DFT results

The Geᵢ defect in zinc blende SiGe (chemically ordered alloy, total spin moment of 1 μ_B in the +1 charge state and 0 μ_B in the 0 charge state, with the +1 state in a metastable geometry) was studied in r2SCAN (remark: one charge is never the lowest (negative U); the same atoms are lower as another defect; one charge would lose its carrier to a band; from an extrapolated curve; such values missed their lab check), where its structural relaxation energy of the q = +1 state from the atomic positions of the q = 0 state equals 0.28 eV. The V_N-Si_N complex in beta-Si₃N₄ [No. 176] (3-fold Si-coordinated N site (mean distance 1.74 Å) and 3-fold Si-coordinated N site (mean distance 1.74 Å), total magnetic moment 0 μB for q = -2 and 1 μB for q = -3) was studied in HSE06 (remark: such values missed their lab check), where its structural relaxation energy of the q = -2 state from the atomic positions of the q = -3 state equals 0.78 eV, its Huang–Rhys factor in charge state -2, starting from the geometry of charge state -3 equals 14, its effective phonon energy at charge -2, -2/-3 configuration coordinate equals 45 meV, its structural relaxation energy of the q = -3 state from the atomic positions of the q = -2 state equals 0.72 eV, its Huang–Rhys factor in charge state -3, starting from the geometry of charge state -2 equals 13 and its effective phonon energy at charge -3, -2/-3 configuration coordinate equals 44 meV. The Ni_C defect in C [No. 227] (total spin moment of 1 μB in the +1 charge state and 2 μB in the 0 charge state) was studied in r2SCAN (remark: the spin is unsure; such values missed their lab check), where its structural relaxation energy of the q = +1 state from the atomic positions of the q = 0 state equals 0.19 eV, its Huang–Rhys factor in charge state +1, starting from the geometry of charge state 0 equals 3.8, its effective phonon energy at charge +1, +1/0 configuration coordinate equals 49 meV, its structural relaxation energy of the q = 0 state from the atomic positions of the q = +1 state equals 0.18 eV, its Huang–Rhys factor in charge state 0, starting from the geometry of charge state +1 equals 3.7 and its effective phonon energy at charge 0, +1/0 configuration coordinate equals 50 meV. Within HSE06, Os on Si's site in α-quartz SiO2 [P3221] (net spin 1 μB at charge +1 and 0 μB at charge 0) (remark: the spin is unsure; such values missed their lab check) is found to have a structural relaxation energy of the q = +1 state from the atomic positions of the q = 0 state of 1.11 eV, a Huang–Rhys factor in charge state +1, starting from the geometry of charge state 0 of 37, an effective phonon energy at charge +1, +1/0 configuration coordinate of 22 meV, a structural relaxation energy of the q = 0 state from the atomic positions of the q = +1 state of 1.15 eV, a Huang–Rhys factor in charge state 0, starting from the geometry of charge state +1 of 32 and an effective phonon energy at charge 0, +1/0 configuration coordinate of 28 meV. The Ruᵢ defect in α-Al₂O₃ [No. 167] (total spin moment of 2 μB in the +4 charge state and 1 μB in the +3 charge state) was studied in HISS (remark: the same atoms are lower as another defect; it has rearranged away from the named sites; an unsure charge correction; such values missed their lab check), where its structural relaxation energy of the q = +4 state from the atomic positions of the q = +3 state equals 1.10 eV, its Huang–Rhys factor in charge state +4, starting from the geometry of charge state +3 equals 14, its effective phonon energy at charge +4, +4/+3 configuration coordinate equals 67 meV, its structural relaxation energy of the q = +3 state from the atomic positions of the q = +4 state equals 1.17 eV, its Huang–Rhys factor in charge state +3, starting from the geometry of charge state +4 equals 15 and its effective phonon energy at charge +3, +4/+3 configuration coordinate equals 70 meV. The Cr_Ga defect in β-Ga₂O₃ [No. 12] (Ga sublattice position coordinated by 4 O atoms, mean separation 1.84 Å, total spin magnetization 0 μB (charge state +3), 1 μB (charge state +2)) was studied in DD-r2SCAN (remark: such values missed their lab check), where its structural relaxation energy of the q = +3 state from the atomic positions of the q = +2 state equals 1.20 eV, its Huang–Rhys factor in charge state +3, starting from the geometry of charge state +2 equals 26, its effective phonon energy at charge +3, +3/+2 configuration coordinate equals 41 meV, its structural relaxation energy of the q = +2 state from the atomic positions of the q = +3 state equals 1.25 eV, its Huang–Rhys factor in charge state +2, starting from the geometry of charge state +3 equals 27 and its effective phonon energy at charge +2, +3/+2 configuration coordinate equals 41 meV. Within DD-r2SCAN, the P_Hf defect in monoclinic HfO₂ (net magnetization 0 μB (q = +1), 1 μB (q = 0), metastable geometry for q = +1) (remark: one charge is never the lowest (negative U); from an extrapolated curve; such values missed their lab check) is found to have a structural relaxation energy of the q = 0 state from the atomic positions of the q = +1 state of 3.83 eV. Within HSE06, the Ir_Si defect in GeSi₃ [No. 115] (ordered alloy, 1c site with 4 Si nearest neighbors at an average distance of 2.36 Å) (remark: unreliable, as a larger cell changes the relaxation energy greatly; this method missed its lab check on levels) is found to have a structural relaxation energy after a defect of charge +1 captures an electron of 0.19 eV and a mean energy of the phonons coupled to electron capture by a center of charge +1 of 29 meV. Within DD-r2SCAN, the Irᵢ defect in hexagonal GaN (net magnetization 0 μB (q = +3), 1 μB (q = +2), metastable geometry for q = +2) (remark: one charge is never the lowest (negative U); such values missed their lab check) is found to have a structural relaxation energy of the q = +3 state from the atomic positions of the q = +2 state of 1.13 eV, a Huang–Rhys factor in charge state +3, starting from the geometry of charge state +2 of 32, an effective phonon energy at charge +3, +3/+2 configuration coordinate of 32 meV, a structural relaxation energy of the q = +2 state from the atomic positions of the q = +3 state of 1.03 eV, a Huang–Rhys factor in charge state +2, starting from the geometry of charge state +3 of 32 and an effective phonon energy at charge +2, +3/+2 configuration coordinate of 29 meV. The Cᵢ defect in wurtzite AlN (net magnetization 0 μB (q = +2), 1 μB (q = +1), metastable geometry for q = +2) was studied in r2SCAN (remark: such values missed their lab check), where its structural relaxation energy of the q = +2 state from the atomic positions of the q = +1 state equals 1.16 eV and its structural relaxation energy of the q = +1 state from the atomic positions of the q = +2 state equals 1.43 eV. Within DD-r2SCAN, a vacancy of Si next to interstitial Cl in diamond cubic Si [Fd-3m] (net spin 1 μB at charge +2 and 0 μB at charge +1) (remark: may be a broken-symmetry spin state; such values missed their lab check) is found to have a structural relaxation energy of the q = +2 state from the atomic positions of the q = +1 state of 0.08 eV, a Huang–Rhys factor in charge state +2, starting from the geometry of charge state +1 of 4.6, an effective phonon energy at charge +2, +2/+1 configuration coordinate of 18 meV, a structural relaxation energy of the q = +1 state from the atomic positions of the q = +2 state of 0.07 eV, a Huang–Rhys factor in charge state +1, starting from the geometry of charge state +2 of 4.1 and an effective phonon energy at charge +1, +2/+1 configuration coordinate of 18 meV. The Hᵢ defect in hafnium zirconium oxide (HfZrO₄) [No. 7] (total spin moment of 0 μB in the +1 charge state and 1 μB in the 0 charge state) was studied in HISS (remark: one charge is never the lowest (negative U); such values missed their lab check), where its structural relaxation energy of the q = +1 state from the atomic positions of the q = 0 state equals 1.21 eV, its Huang–Rhys factor in charge state +1, starting from the geometry of charge state 0 equals 22, its effective phonon energy at charge +1, +1/0 configuration coordinate equals 50 meV and its effective phonon energy at charge 0, +1/0 configuration coordinate equals 46 meV. The Hᵢ-P_Si complex in 4H-SiC [No. 186] (hexagonal Si site, spin moment 0 μB in charge state +2 and 1 μB in charge state +1, metastable in charge state +2) was studied in HSE06 (remark: one charge is never the lowest (negative U); the pair isn't bound at some charges; such values missed their lab check), where its structural relaxation energy of the q = +2 state from the atomic positions of the q = +1 state equals 1.43 eV. Within DD-r2SCAN, the V_Zn defect in wurtzite ZnO (total spin moment of 1 μB in the -1 charge state and 0 μB in the -2 charge state) (remark: such values missed their lab check) is found to have a structural relaxation energy of the q = -1 state from the atomic positions of the q = -2 state of 0.75 eV, a Huang–Rhys factor in charge state -1, starting from the geometry of charge state -2 of 23, an effective phonon energy at charge -1, -1/-2 configuration coordinate of 27 meV, a structural relaxation energy of the q = -2 state from the atomic positions of the q = -1 state of 0.98 eV, a Huang–Rhys factor in charge state -2, starting from the geometry of charge state -1 of 26 and an effective phonon energy at charge -2, -1/-2 configuration coordinate of 33 meV. The V_O-Sn_In complex in indium gallium zinc oxide (InGaZnO₄) [No. 10] (ordered cation arrangement, In site coordinated by 6 O (mean bond 2.19 Å), O site coordinated by 1 Ga + 3 In (mean bond 2.15 Å), magnetization 0 μB in the +3 charge state and 1 μB in the +2 charge state, metastable geometry in the +2 charge state) was studied in HISS (remark: one charge is never the lowest (negative U); the pair isn't bound at some charges; such values missed their lab check), where its structural relaxation energy of the q = +3 state from the atomic positions of the q = +2 state equals 1.36 eV. Within r2SCAN+rVV10 with HSE06 band edges, the Ru_Ga defect in zinc blende GaSb [No. 216] (remark: an unsure finite-size correction; unreliable, as a larger cell changes the relaxation energy greatly) is found to have a structural relaxation energy after a defect of charge +1 captures an electron of 0.17 eV and a mean energy of the phonons coupled to electron capture by a center of charge +1 of 17 meV.